First-principles data

| Crystal | Symmetry | Theory | Remark | Result |
|---|---|---|---|---|
| Ba7Nb3O15 | P1 | r2SCAN and HSE06 | signs depend on the cell's orientation | piezoelectric tensor component e21 -0.03 C/m²; piezoelectric tensor component e22 0.00 C/m²; piezoelectric tensor component e23 0.07 C/m²; piezoelectric tensor component e24 0.03 C/m²; piezoelectric tensor component e25 0.05 C/m²; piezoelectric tensor component e26 -0.30 C/m² |
| ordered Sn0.5Ge0.5S | Pmn21 | r2SCAN+rVV10 and r2SCAN | signs depend on the cell's orientation | piezoelectric tensor component e15 0.61 C/m²; piezoelectric tensor component e24 -0.11 C/m²; piezoelectric tensor component e31 0.30 C/m²; piezoelectric tensor component e32 -0.08 C/m²; piezoelectric tensor component e33 0.59 C/m² |
| MnMoTeO6 | P21212 | r2SCAN+U+rVV10 and HSE06 | signs depend on the cell's orientation | piezoelectric tensor component e14 -0.14 C/m²; piezoelectric tensor component e25 -0.36 C/m²; piezoelectric tensor component e36 -0.10 C/m² |
| Ca4Al6O13 | I-43m | r2SCAN | signs depend on the cell's orientation | piezoelectric tensor component e14 0.33 C/m² |
| SrSi7N10 | Pc | r2SCAN | signs depend on the cell's orientation | piezoelectric tensor component e11 0.21 C/m²; piezoelectric tensor component e12 0.49 C/m²; piezoelectric tensor component e13 0.35 C/m²; piezoelectric tensor component e15 0.25 C/m²; piezoelectric tensor component e24 0.08 C/m²; piezoelectric tensor component e26 0.04 C/m² |
| FeGeSbO6 | P42nm | r2SCAN+U and HSE06 | signs depend on the cell's orientation | piezoelectric tensor component e15 0.08 C/m²; piezoelectric tensor component e31 0.04 C/m²; piezoelectric tensor component e33 -0.03 C/m² |
| Zn(IO3)2 | P21 | r2SCAN | signs depend on the cell's orientation | piezoelectric tensor component e34 -0.87 C/m²; piezoelectric tensor component e36 0.04 C/m² |
| fresnoite-type Ba2VSi2O8 | - | r2SCAN+U and HSE06 | signs depend on the cell's orientation | piezoelectric tensor component e15 0.71 C/m²; piezoelectric tensor component e31 0.15 C/m²; piezoelectric tensor component e33 0.71 C/m² |
| B3AsO6 | C2 | r2SCAN | signs depend on the cell's orientation | piezoelectric tensor component e34 -0.91 C/m²; piezoelectric tensor component e36 0.30 C/m² |
| ZnIn2Se4 | P-42m | r2SCAN+rVV10 and r2SCAN | signs depend on the cell's orientation | piezoelectric tensor component e14 0.25 C/m²; piezoelectric tensor component e36 0.23 C/m² |
| Al2GeSe | I-42d | r2SCAN | signs depend on the cell's orientation | piezoelectric tensor component e14 0.24 C/m²; piezoelectric tensor component e36 0.19 C/m² |
| ordered CuIn0.5Al0.5S2 | I-4 | r2SCAN | signs depend on the cell's orientation | piezoelectric tensor component e14 -0.22 C/m²; piezoelectric tensor component e15 0.01 C/m²; piezoelectric tensor component e31 -0.01 C/m²; piezoelectric tensor component e36 -0.26 C/m² |